{"formula": "amorphous Ge₃₉S₃₆.₆Se₂₄.₄", "xc": "a learned potential", "density ρ [g/cm3]": 3.572, "number density n [atoms/nm³]": 36.253, "average coordination": 2.754}